Simulation summary

With r2SCAN0, we obtain for MgGaAlS3Se in Cm (remark: doubtful: it includes the strain energy of another functional's geometry) an E − E(P1 ordering) of 18.67 meV atom⁻¹. Calculations on SrAg2SnS3Se in P21 with LDA (remark: doubtful: it includes the strain energy of another functional's geometry) yield an E − E(P1 ordering) of -1.199 meV atom⁻¹.